Simulation summary

Within MACE-MPA-0 (machine-learned potential), post-perovskite MgGeO3 (space group Cmcm) is found to have an energy relative to the C2/c phase of 169.5 meV per atom. Within DFT-PBE, α-cristobalite SiO2 (space group P41212) is found to have an energy relative to the C2/c phase of -7.43 meV per atom. Within r²SCAN+rVV10, YMn2O4 (space group R-3m) (remark: doubtful: it includes the strain energy of another functional's geometry) is found to have an energy relative to the C2/c phase of 44.83 meV per atom. Within DFT (r2SCAN), SbO2 (space group P42/mnm) (remark: doubtful) is found to have an energy relative to the C2/c phase of 274.2 meV per atom. R-Nb2O5 (space group C2/m) was studied in DFT (r2SCAN) (remark: doubtful: it includes the strain energy of another functional's geometry), where its energy relative to the C2/c phase equals 15.23 meV per atom. ferroelectric LiNbO3 (space group R3c) was studied in DFT (r2SCAN), where its energy relative to the C2/c phase equals -57.80 meV per atom.